First-principles data

According to r2SCAN, Zn15Ag2Y2 in No. 166 has a plasma frequency ωp of 4.25 eV, a vF,rms of 5.63 ×10⁵ m/s, a ρλ of 16.6 ×10⁻¹⁶ Ω m², a ħω_p,min of 3.93 eV, a maximum plasma frequency of 4.83 eV and a ρ0λ along the best axis of 13.0 ×10⁻¹⁶ Ω m².

At the r2SCAN level, MgCuIn2 in Cmcm shows a plasma frequency ωp of 6.30 eV, a vF,rms of 11.1 ×10⁵ m/s, a ρλ of 14.5 ×10⁻¹⁶ Ω m², a ħω_p,min of 5.29 eV, a maximum plasma frequency of 6.76 eV and a ρ0λ along the best axis of 12.5 ×10⁻¹⁶ Ω m².

At the r2SCAN level, W3Ta in No. 166 shows a plasma frequency ωp of 6.33 eV, a vF,rms of 8.46 ×10⁵ m/s, a ρλ of 11.6 ×10⁻¹⁶ Ω m², a ħω_p,min of 6.17 eV, a maximum plasma frequency of 6.63 eV and a ρ0λ along the best axis of 10.3 ×10⁻¹⁶ Ω m².

According to r2SCAN, Al3Cu2PtZr3 in No. 189 has a plasma frequency ωp of 2.57 eV, a vF,rms of 3.14 ×10⁵ m/s, a ρλ of 24.7 ×10⁻¹⁶ Ω m², a ħω_p,min of 1.98 eV, a maximum plasma frequency of 3.45 eV and a ρ0λ along the best axis of 14.5 ×10⁻¹⁶ Ω m².

At the r2SCAN level, Y8P3OSe4 in No. 166 shows a plasma frequency ωp of 3.23 eV, a vF,rms of 5.07 ×10⁵ m/s, a ρλ of 26.0 ×10⁻¹⁶ Ω m², a ħω_p,min of 2.57 eV, a maximum plasma frequency of 3.52 eV and a ρ0λ along the best axis of 22.4 ×10⁻¹⁶ Ω m².

At the r2SCAN level, ordered CaAu3Ge0.5Si0.5 in No. 59 shows a plasma frequency ωp of 4.22 eV, a vF,rms of 6.91 ×10⁵ m/s, a ρλ of 21.2 ×10⁻¹⁶ Ω m², a ħω_p,min of 3.40 eV, a maximum plasma frequency of 4.79 eV and a ρ0λ along the best axis of 18.5 ×10⁻¹⁶ Ω m².

At the r2SCAN level, In5Ti6Hf in No. 71 shows a plasma frequency ωp of 1.62 eV, a vF,rms of 1.68 ×10⁵ m/s, a ρλ of 34.6 ×10⁻¹⁶ Ω m², a ħω_p,min of 1.49 eV, a maximum plasma frequency of 1.69 eV and a ρ0λ along the best axis of 31.4 ×10⁻¹⁶ Ω m².

At the r2SCAN level, antiperovskite Nd3InN in Pm-3m shows a plasma frequency ωp of 3.19 eV, a vF,rms of 5.26 ×10⁵ m/s and a ρλ of 25.4 ×10⁻¹⁶ Ω m².

At the r2SCAN level, RhNi2V2 in No. 12 shows a plasma frequency ωp of 2.90 eV, a vF,rms of 2.30 ×10⁵ m/s, a ρλ of 15.0 ×10⁻¹⁶ Ω m², a ħω_p,min of 2.23 eV, a maximum plasma frequency of 3.39 eV and a ρ0λ along the best axis of 11.7 ×10⁻¹⁶ Ω m².

According to r2SCAN, Co2Sc3Ge7 in No. 65 has a plasma frequency ωp of 3.70 eV, a vF,rms of 4.22 ×10⁵ m/s, a ρλ of 16.3 ×10⁻¹⁶ Ω m², a ħω_p,min of 2.18 eV, a maximum plasma frequency of 4.36 eV and a ρ0λ along the best axis of 12.3 ×10⁻¹⁶ Ω m².

At the r2SCAN level, Hf4Fe2Ga5 in P2/m shows a plasma frequency ωp of 3.45 eV, a vF,rms of 3.96 ×10⁵ m/s, a ρλ of 17.9 ×10⁻¹⁶ Ω m², a ħω_p,min of 2.54 eV, a maximum plasma frequency of 4.59 eV and a ρ0λ along the best axis of 10.8 ×10⁻¹⁶ Ω m².

At the r2SCAN level, YNi2Ge in Pnma shows a plasma frequency ωp of 2.29 eV, a vF,rms of 2.65 ×10⁵ m/s, a ρλ of 27.6 ×10⁻¹⁶ Ω m², a ħω_p,min of 1.68 eV, a maximum plasma frequency of 2.97 eV and a ρ0λ along the best axis of 16.8 ×10⁻¹⁶ Ω m².

At the r2SCAN level, Al2Ga2YCa in No. 164 shows a plasma frequency ωp of 3.58 eV, a vF,rms of 5.87 ×10⁵ m/s, a ρλ of 23.8 ×10⁻¹⁶ Ω m², a ħω_p,min of 2.54 eV, a maximum plasma frequency of 3.99 eV and a ρ0λ along the best axis of 19.4 ×10⁻¹⁶ Ω m².

According to r2SCAN, Al2ZnSc2 in No. 12 has a plasma frequency ωp of 2.32 eV, a vF,rms of 2.54 ×10⁵ m/s, a ρλ of 26.0 ×10⁻¹⁶ Ω m², a ħω_p,min of 2.11 eV, a maximum plasma frequency of 2.57 eV and a ρ0λ along the best axis of 22.2 ×10⁻¹⁶ Ω m².

At the r2SCAN level, ZrCaAs2 in No. 166 shows a plasma frequency ωp of 2.09 eV, a vF,rms of 5.72 ×10⁵ m/s, a ρλ of 65.5 ×10⁻¹⁶ Ω m², a ħω_p,min of 1.80 eV, a maximum plasma frequency of 2.22 eV and a ρ0λ along the best axis of 58.6 ×10⁻¹⁶ Ω m².

According to r2SCAN+rVV10, Au4Sr2GeSb3 in No. 115 has a plasma frequency ωp of 3.28 eV, a vF,rms of 5.44 ×10⁵ m/s, a ρλ of 28.0 ×10⁻¹⁶ Ω m², a ħω_p,min of 3.16 eV, a maximum plasma frequency of 3.34 eV and a ρ0λ along the best axis of 26.4 ×10⁻¹⁶ Ω m².

At the r2SCAN level, IrFe8 in No. 139 shows a plasma frequency ωp of 5.22 eV, a vF,rms of 4.29 ×10⁵ m/s, a ρλ of 9.81 ×10⁻¹⁶ Ω m², a ħω_p,min of 5.06 eV, a maximum plasma frequency of 5.51 eV and a ρ0λ along the best axis of 7.50 ×10⁻¹⁶ Ω m².

At the r2SCAN level, Ta7AlN8 in No. 225 shows a plasma frequency ωp of 6.00 eV, a vF,rms of 5.75 ×10⁵ m/s and a ρλ of 8.51 ×10⁻¹⁶ Ω m².

At the r2SCAN level, Sn2Rh3Ca in No. 183 shows a plasma frequency ωp of 4.95 eV, a vF,rms of 6.12 ×10⁵ m/s, a ρλ of 13.2 ×10⁻¹⁶ Ω m², a ħω_p,min of 3.11 eV, a maximum plasma frequency of 7.37 eV and a ρ0λ along the best axis of 6.36 ×10⁻¹⁶ Ω m².

According to r2SCAN+U, La4MgMn3O12 in P-1 has a plasma frequency ωp of 1.79 eV, a vF,rms of 4.76 ×10⁵ m/s, a ρλ of 76.1 ×10⁻¹⁶ Ω m², a ħω_p,min of 1.44 eV, a maximum plasma frequency of 2.30 eV and a ρ0λ along the best axis of 44.2 ×10⁻¹⁶ Ω m².

According to r2SCAN+rVV10, V3S2 in No. 139 has a plasma frequency ωp of 3.24 eV, a vF,rms of 3.13 ×10⁵ m/s, a ρλ of 15.8 ×10⁻¹⁶ Ω m², a ħω_p,min of 1.13 eV, a maximum plasma frequency of 3.88 eV and a ρ0λ along the best axis of 11.1 ×10⁻¹⁶ Ω m².

According to r2SCAN, MoNi4Pd3 in I4/mmm has a plasma frequency ωp of 3.62 eV, a vF,rms of 2.92 ×10⁵ m/s, a ρλ of 12.7 ×10⁻¹⁶ Ω m², a ħω_p,min of 3.30 eV, a maximum plasma frequency of 3.77 eV and a ρ0λ along the best axis of 11.9 ×10⁻¹⁶ Ω m².

At the r2SCAN+rVV10 level, NiIrTe4 in P2/m shows a plasma frequency ωp of 3.65 eV, a vF,rms of 6.16 ×10⁵ m/s, a ρλ of 24.2 ×10⁻¹⁶ Ω m², a ħω_p,min of 2.64 eV, a maximum plasma frequency of 4.16 eV and a ρ0λ along the best axis of 19.1 ×10⁻¹⁶ Ω m².

At the r2SCAN level, Ga6La5Ca in No. 65 shows a plasma frequency ωp of 3.36 eV, a vF,rms of 4.74 ×10⁵ m/s, a ρλ of 23.9 ×10⁻¹⁶ Ω m², a ħω_p,min of 3.15 eV, a maximum plasma frequency of 3.48 eV and a ρ0λ along the best axis of 21.0 ×10⁻¹⁶ Ω m².

According to r2SCAN+rVV10, La2Se5 in No. 63 has a plasma frequency ωp of 5.72 eV, a vF,rms of 13.9 ×10⁵ m/s, a ρλ of 21.0 ×10⁻¹⁶ Ω m², a ħω_p,min of 0.05 eV, a maximum plasma frequency of 7.07 eV and a ρ0λ along the best axis of 13.8 ×10⁻¹⁶ Ω m².

According to r2SCAN, BaCu2GaSe4 in I-42m has a plasma frequency ωp of 1.83 eV, a vF,rms of 2.47 ×10⁵ m/s, a ρλ of 39.8 ×10⁻¹⁶ Ω m², a ħω_p,min of 1.40 eV, a maximum plasma frequency of 2.02 eV and a ρ0λ along the best axis of 33.5 ×10⁻¹⁶ Ω m².

According to r2SCAN, RhNiLaSi2 in No. 129 has a plasma frequency ωp of 3.64 eV, a vF,rms of 4.93 ×10⁵ m/s, a ρλ of 18.7 ×10⁻¹⁶ Ω m², a ħω_p,min of 1.97 eV, a maximum plasma frequency of 4.23 eV and a ρ0λ along the best axis of 13.8 ×10⁻¹⁶ Ω m².

At the r2SCAN level, Ba3EuNb2O9 in P-3m1 shows a plasma frequency ωp of 1.00 eV, a vF,rms of 1.36 ×10⁵ m/s, a ρλ of 105 ×10⁻¹⁶ Ω m², a ħω_p,min of 0.95 eV, a maximum plasma frequency of 1.08 eV and a ρ0λ along the best axis of 93.1 ×10⁻¹⁶ Ω m².

At the r2SCAN level, MgLaSi in No. 129 shows a plasma frequency ωp of 2.08 eV, a vF,rms of 3.79 ×10⁵ m/s, a ρλ of 46.1 ×10⁻¹⁶ Ω m², a ħω_p,min of 1.75 eV, a maximum plasma frequency of 2.22 eV and a ρ0λ along the best axis of 40.2 ×10⁻¹⁶ Ω m².

At the r2SCAN level, YPt4In in F-43m shows a plasma frequency ωp of 3.62 eV, a vF,rms of 3.93 ×10⁵ m/s and a ρλ of 15.4 ×10⁻¹⁶ Ω m².

At the r2SCAN level, In3Au4Y2 in No. 164 shows a plasma frequency ωp of 4.67 eV, a vF,rms of 6.96 ×10⁵ m/s, a ρλ of 17.0 ×10⁻¹⁶ Ω m², a ħω_p,min of 4.61 eV, a maximum plasma frequency of 4.77 eV and a ρ0λ along the best axis of 16.0 ×10⁻¹⁶ Ω m².

According to r2SCAN, ZnCo8Zr3 in No. 160 has a plasma frequency ωp of 2.75 eV, a vF,rms of 1.95 ×10⁵ m/s, a ρλ of 16.5 ×10⁻¹⁶ Ω m², a ħω_p,min of 2.67 eV, a maximum plasma frequency of 2.79 eV and a ρ0λ along the best axis of 16.1 ×10⁻¹⁶ Ω m².